Crystal; Symmetry; Functional; Result
CoNiZn2; Cmmm; r2SCAN; "imaginary part of the dielectric constant due to interband transitions at 0.5 eV 29; imaginary part of the dielectric constant due to interband transitions at 0.75 eV 31; imaginary part of the dielectric constant due to interband transitions at 1 eV 33; imaginary part of the dielectric constant due to interband transitions at 1.25 eV 32; imaginary part of the dielectric constant due to interband transitions at 1.5 eV 28; imaginary part of the dielectric constant due to interband transitions at 2 eV 20"
YCo4B; P6/mmm; r2SCAN; "imaginary part of the dielectric constant due to interband transitions at 0.5 eV 73; imaginary part of the dielectric constant due to interband transitions at 0.75 eV 56; imaginary part of the dielectric constant due to interband transitions at 1 eV 48; imaginary part of the dielectric constant due to interband transitions at 1.25 eV 36; imaginary part of the dielectric constant due to interband transitions at 1.5 eV 31; imaginary part of the dielectric constant due to interband transitions at 2 eV 21"
Mg4RhPt2; R-3m; r2SCAN; "imaginary part of the dielectric constant due to interband transitions at 3 eV 8.6; imaginary part of the dielectric constant due to interband transitions at 5 eV 3.8"
Rh₂FeSc; Fm3̄m, cubic; r2SCAN; "imaginary part of the dielectric constant due to interband transitions at 3 eV 16; imaginary part of the dielectric constant due to interband transitions at 5 eV 11"
AuCu₄; I4/m, tetragonal; r2SCAN; "imaginary part of the dielectric constant due to interband transitions at 0.5 eV 68; imaginary part of the dielectric constant due to interband transitions at 0.75 eV 15; imaginary part of the dielectric constant due to interband transitions at 1 eV 6.0; imaginary part of the dielectric constant due to interband transitions at 1.25 eV 2.9; imaginary part of the dielectric constant due to interband transitions at 1.5 eV 1.8; imaginary part of the dielectric constant due to interband transitions at 2 eV 8.4"
InAgPdTi; F4̄3m, cubic; r2SCAN; "imaginary part of the dielectric constant due to interband transitions at 3 eV 16; imaginary part of the dielectric constant due to interband transitions at 5 eV 7.4"
CuBaSb₂; Cmcm, orthorhombic; r²SCAN+rVV10; "imaginary part of the dielectric constant due to interband transitions at 0.5 eV 25; imaginary part of the dielectric constant due to interband transitions at 0.75 eV 10; imaginary part of the dielectric constant due to interband transitions at 1 eV 9.9; imaginary part of the dielectric constant due to interband transitions at 1.25 eV 10; imaginary part of the dielectric constant due to interband transitions at 1.5 eV 12; imaginary part of the dielectric constant due to interband transitions at 2 eV 11"
BiAu₂Ag; P4/mmm, tetragonal; r2SCAN; "imaginary part of the dielectric constant due to interband transitions at 0.5 eV 62; imaginary part of the dielectric constant due to interband transitions at 0.75 eV 44; imaginary part of the dielectric constant due to interband transitions at 1 eV 46; imaginary part of the dielectric constant due to interband transitions at 1.25 eV 31; imaginary part of the dielectric constant due to interband transitions at 1.5 eV 22; imaginary part of the dielectric constant due to interband transitions at 2 eV 22"
SrNiZn2Ga; Imm2; r2SCAN; "imaginary part of the dielectric constant due to interband transitions at 3 eV 11; imaginary part of the dielectric constant due to interband transitions at 5 eV 5.3"
Ca3Rh4Si4; I-43m; r2SCAN; "imaginary part of the dielectric constant due to interband transitions at 3 eV 8.7; imaginary part of the dielectric constant due to interband transitions at 5 eV 7.1"
Ga₂AgPd₈; C2/m, monoclinic; r2SCAN; "imaginary part of the dielectric constant due to interband transitions at 0.5 eV 75; imaginary part of the dielectric constant due to interband transitions at 0.75 eV 49; imaginary part of the dielectric constant due to interband transitions at 1 eV 35; imaginary part of the dielectric constant due to interband transitions at 1.25 eV 27; imaginary part of the dielectric constant due to interband transitions at 1.5 eV 22; imaginary part of the dielectric constant due to interband transitions at 2 eV 17"
InPd₆Sc; P4/mmm, tetragonal; r2SCAN; "imaginary part of the dielectric constant due to interband transitions at 0.5 eV 55; imaginary part of the dielectric constant due to interband transitions at 0.75 eV 36; imaginary part of the dielectric constant due to interband transitions at 1 eV 27; imaginary part of the dielectric constant due to interband transitions at 1.25 eV 27; imaginary part of the dielectric constant due to interband transitions at 1.5 eV 21; imaginary part of the dielectric constant due to interband transitions at 2 eV 29"